First-principles data

compound; space group; system; functional; workfunction [eV]
monoclinic Sn5Cu6; -; (112)-oriented surface; RPBE; 4.16
SnGe8; P-3; (10-11) surface; r²SCAN+rVV10; 4.39
Ni3Al2Si3; P4/nmm; (101) surface, no spin; DFT-r2SCAN; 4.83
In4Au4Ba; P4_2/nmc; (210)-oriented surface; DFT-r2SCAN; 3.88
RuNiTe4; P2_1/c; (001)-oriented surface; r²SCAN+rVV10; 4.57
FeRh2Zn; P4/mmm; (103) surface; DFT-r2SCAN; 4.41
tricobalt boride; I4/mcm; (103)-oriented surface; DFT-r2SCAN; 4.62
divanadium phosphide; Pnma; (101)-oriented surface; DFT-r2SCAN; 4.25
LaWB4; Cmmm; (010) surface; r²SCAN+rVV10; 2.48
Ti4LuC2O4; P2/m; (001)-oriented surface; DFT-r2SCAN; 2.86
Zr2BS MAX phase; -; (10-10)-oriented surface; DFT-r2SCAN; 3.80
Bi3Zr2Lu3; P6_3/mcm; (11-20)-oriented surface; r²SCAN+rVV10; 3.96
HfMo2; Fd-3m; (100) surface; DFT-r2SCAN; 3.79
Ta3Zr6Na2C6O6; C2/m; (001)-oriented surface; DFT-r2SCAN; 1.52
CaGa4; I4/mmm; (100) surface; DFT-r2SCAN; 3.96
LuScSb2; P-3m1; (01-12) surface; r²SCAN+rVV10; 4.09
Al2Hf7C5; R-3m; (01-12)-oriented surface; DFT-r2SCAN; 3.71
AuCoO2; P6_3/mmc; (10-10)-oriented surface, no spin; r²SCAN+U; 4.83
Ru6Ti3ScSi2; Immm; (100)-oriented surface; DFT-r2SCAN; 4.31
NiWTi2; Fm-3m; (111)-oriented surface, no spin; DFT-r2SCAN; 3.93
Ti4HfN4; I4/m; (310)-oriented surface; DFT-r2SCAN; 3.02
MoTiC2; P6_3/mmc; (10-10)-oriented surface; DFT-r2SCAN; 4.11
NiAs-type SnIr; -; (20-21)-oriented surface; DFT-r2SCAN; 4.44
AlNi2O4; Fd-3m; (100)-oriented surface; DFT-r2SCAN; 5.59